Relaxed structures from a DFT study of an ordered monolayer of the carboxylic acid C12H24O2 (R-COOH → RCOO* + H*, R = undecyl, H* on a surface anion) on bare wurtzite ZnO(10-10)

They can include metastable forms, forms that only their symmetry keeps from distorting, and reference structures, such as a clean host or a free molecule. Many lattices were held, and may come from another functional. Learned potentials proposed many of the starting structures, and made any amorphous part.

A slab (12 C, 24 H, 18 O and 16 Zn atoms), relaxed in rev-vdW-DF2 with the first 16 atoms held:
70
Lattice="-3.2257 5.1962 0 -3.2257 -5.1962 0 0 0 48" pbc="T T F"
O -4.84 1.972 1
O -1.615 1.972 1
Zn -4.844 0.163 1.344
Zn -1.618 0.163 1.344
Zn -3.227 -2.618 1.815
Zn -3.227 2.578 1.815
O -3.231 -0.655 1.964
O -3.231 4.541 1.964
O -3.223 -3.255 3.765
O -3.223 1.941 3.765
Zn -3.227 -0.017 3.878
Zn -3.227 5.179 3.878
Zn -4.836 2.556 4.675
Zn -1.61 2.556 4.675
O -4.839 -0.666 4.758
O -1.613 -0.666 4.758
Zn -1.618 -0.033 6.646
O -4.846 1.954 6.595
O -1.597 1.951 6.599
Zn -4.835 -0.028 6.651
Zn -3.225 2.577 7.54
Zn -3.217 -2.665 7.617
O -3.231 -0.678 7.591
O -3.223 4.568 7.616
O -3.221 1.933 9.402
Zn -3.13 -0.045 9.462
Zn -0.111 -0.03 9.512
O -3.213 -3.238 9.56
O -4.841 -0.66 10.397
Zn -1.647 2.525 10.42
O -1.633 -0.686 10.485
Zn -4.771 2.599 10.5
H -4.813 -0.21 11.279
O -4.329 1.41 12.104
O -2.19 2.13 12.286
C -3.135 1.331 12.588
H -0.841 -0.195 12.954
H -3.291 -0.711 13.154
C -2.856 0.216 13.574
C -1.376 0.03 13.895
H -0.962 0.984 14.267
H -5.514 -1.439 14.352
H -1.488 -2.042 14.528
H -3.448 0.423 14.487
C -1.116 -1.074 14.919
C -2.858 4.001 15.268
H -5.714 -0.206 15.608
H -3.729 -2.569 15.76
H -1.696 -0.874 15.841
H -2.931 1.97 16.019
C -2.558 2.96 16.346
C -4.298 -2.345 16.683
H -3.93 -1.36 17.033
H -5.158 1.461 17.154
H -3.126 3.205 17.263
H -1.122 0.806 17.389
C -3.985 -3.404 17.74
C -2.5 -3.504 18.077
H -2.133 -2.515 18.416
H -3.371 0.314 18.496
H -1.332 2.012 18.661
H -5.782 -0.344 18.813
C -5.403 0.643 19.142
C -3.906 0.539 19.437
H -3.535 1.528 19.764
H -2.723 -4.312 20.075
H -3.903 -1.514 20.175
C -3.559 -0.514 20.487
H -2.471 -0.573 20.656
H -4.036 -0.285 21.453

A slab (12 C, 24 H, 18 O and 16 Zn atoms), relaxed in rev-vdW-DF2 with the first 16 atoms held:
70
Lattice="6.4513 0 0 0 5.1962 0 0 0 48" pbc="T T F"
O 1.611 1.972 1
O 4.837 1.972 1
Zn 1.607 0.163 1.344
Zn 4.833 0.163 1.344
Zn 3.224 2.578 1.815
Zn 6.45 2.578 1.815
O 3.22 4.541 1.964
O 6.446 4.541 1.964
O 0.003 1.941 3.765
O 3.228 1.941 3.765
Zn 3.225 5.179 3.878
Zn 6.45 5.179 3.878
Zn 1.616 2.556 4.675
Zn 4.841 2.556 4.675
O 1.612 4.53 4.758
O 4.838 4.53 4.758
O 1.647 1.943 6.603
O 4.815 1.946 6.592
Zn 4.821 5.163 6.647
Zn 1.632 5.154 6.653
Zn 0 2.541 7.524
Zn 3.237 2.542 7.639
O 3.237 4.535 7.642
O 6.442 4.527 7.561
O 6.444 1.914 9.394
Zn 0.077 5.136 9.436
Zn 3.137 5.151 9.536
O 3.251 1.941 9.574
Zn 1.569 2.619 10.413
O 1.582 4.532 10.443
Zn 4.909 2.442 10.514
O 4.84 4.444 10.458
H 4.905 4.933 11.32
O 5.361 1.321 12.138
O 1.055 2.027 12.263
C 0.129 1.228 12.582
H 2.366 4.78 12.8
H 6.39 4.385 13.172
C 0.428 0.104 13.551
C 1.92 5.061 13.771
H 4.135 3.379 14.04
H 2.404 0.812 14.071
H 6.364 0.34 14.502
H 1.711 3.04 14.514
C 2.205 3.982 14.812
C 3.701 3.734 14.996
H 4.202 4.696 15.221
H 6.028 2.28 15.437
H 3.589 1.743 15.84
H 1.762 4.271 15.786
C 4.019 2.729 16.102
C 5.514 2.576 16.372
H 5.941 3.561 16.643
H 1.345 1.037 16.75
H 3.513 3.038 17.036
H 5.36 0.594 17.227
C 5.83 1.567 17.474
C 0.875 1.36 17.699
H 1.346 2.33 17.947
H 3.127 4.996 18
H 5.356 1.897 18.419
H 0.701 4.577 18.558
C 1.196 0.344 18.794
C 2.698 0.112 18.971
H 3.186 1.072 19.217
H 0.758 0.683 19.754
H 2.577 3.297 19.812
C 3.036 4.273 20.042
H 4.125 4.119 20.126
H 2.664 4.587 21.03

A slab (16 O and 16 Zn atoms), relaxed in rev-vdW-DF2 with the first 16 atoms held:
32
Lattice="6.4513 0 0 0 5.1962 0 0 0 48" pbc="T T F"
O 1.611 1.972 1
O 4.837 1.972 1
Zn 1.607 0.163 1.344
Zn 4.833 0.163 1.344
Zn 3.224 2.578 1.815
Zn 6.45 2.578 1.815
O 3.22 4.541 1.964
O 6.446 4.541 1.964
O 0.003 1.941 3.765
O 3.228 1.941 3.765
Zn 3.225 5.179 3.878
Zn 6.45 5.179 3.878
Zn 1.616 2.556 4.675
Zn 4.841 2.556 4.675
O 1.612 4.53 4.758
O 4.838 4.53 4.758
O 1.616 1.933 6.585
O 4.841 1.933 6.585
Zn 1.615 5.141 6.675
Zn 4.841 5.14 6.675
Zn 0.003 2.564 7.515
Zn 3.229 2.564 7.516
O 0.003 4.539 7.635
O 3.228 4.539 7.635
O 0.005 1.93 9.448
O 3.23 1.93 9.449
Zn 0.001 5.152 9.61
Zn 3.226 5.152 9.61
Zn 1.618 2.741 10.133
Zn 4.844 2.741 10.133
O 1.614 4.565 10.487
O 4.84 4.565 10.487

A slab (12 C, 24 H, 18 O and 16 Zn atoms), relaxed in rev-vdW-DF2 with the first 16 atoms held:
70
Lattice="6.4513 0 0 0 5.1962 0 0 0 48" pbc="T T F"
O 1.611 1.972 1
O 4.837 1.972 1
Zn 1.607 0.163 1.344
Zn 4.833 0.163 1.344
Zn 3.224 2.578 1.815
Zn 6.45 2.578 1.815
O 3.22 4.541 1.964
O 6.446 4.541 1.964
O 0.003 1.941 3.765
O 3.228 1.941 3.765
Zn 3.225 5.179 3.878
Zn 6.45 5.179 3.878
Zn 1.616 2.556 4.675
Zn 4.841 2.556 4.675
O 1.612 4.53 4.758
O 4.838 4.53 4.758
O 1.586 1.942 6.6
O 4.869 1.948 6.593
Zn 4.861 5.164 6.649
Zn 1.599 5.153 6.654
Zn 3.229 2.543 7.521
Zn 6.449 2.542 7.637
O 3.24 4.528 7.568
O 6.446 4.536 7.645
O 3.236 1.911 9.389
Zn 3.145 5.135 9.444
Zn 0.105 5.148 9.541
O 6.437 1.938 9.571
Zn 1.668 2.595 10.437
Zn 4.776 2.455 10.484
O 1.65 4.508 10.452
O 4.841 4.464 10.463
H 4.789 4.933 11.332
O 4.334 1.429 12.157
O 2.117 1.92 12.273
C 3.145 1.293 12.659
H 1.433 4.307 12.974
H 3.815 4.77 13.734
C 3.006 0.322 13.811
C 1.638 4.841 13.916
H 0.853 0.413 14.019
H 0.144 2.492 14.287
H 3.22 0.897 14.734
H 2.442 3.164 15.016
C 1.596 3.876 15.098
C 0.296 3.081 15.212
H 5.889 3.778 15.279
H 5.364 0.691 15.662
H 1.765 4.435 16.039
H 1.174 1.487 16.382
C 0.293 2.158 16.431
C 5.482 1.314 16.568
H 4.596 1.981 16.597
H 4.074 4.167 17.016
H 0.429 2.763 17.347
C 5.474 0.415 17.804
H 6.35 4.934 17.772
H 3.322 0.273 17.942
C 4.194 4.786 17.927
H 2.723 2.481 18.328
H 5.604 1.035 18.713
H 4.996 3.182 19.14
C 2.834 3.088 19.245
H 1.982 3.796 19.244
C 4.138 3.882 19.157
H 4.262 4.492 20.073
H 3.597 1.481 20.505
H 1.821 1.592 20.481
C 2.75 2.185 20.474
H 2.778 2.778 21.404
